Calculated properties

PBE+D3(BJ) predicts that ReWS₄ [P3̄m1, no. 164] has a volume per atom of 17.2 Å^3/atom.